Computed values

Formula	Symmetry	Method	Result
CsRbCaBrI3	Imm2	r2SCAN	volumetric mass density 3.619 g/cm³; ⟨dNN⟩ 3.211 Å; unit-cell parameter a 5.662 Å; b-axis lattice constant 6.098 Å; unit cell dimension c 19.11 Å; ⟨dNN⟩ (Br site, 2-fold coordination) 2.831 Å
MgLaNi2As2	P-3m1	PBEsol+DMFT	maximum long-time d-shell magnetic moment in the paramagnetic phase 0.077 Bohr magnetons; largest unscreened (instantaneous) d-shell local moment 0.940 Bohr magnetons; quasi-particle mass in units of the bare band mass 1.256
CaLaCu	Cmcm	r2SCAN	density of states within about 0.2 eV of the Fermi energy 0.913 states/eV per atom
Ag3BiSe4	P-43m	HSE06	lowest zone-centre optic mode frequency (negative when imaginary) 23.00 1/cm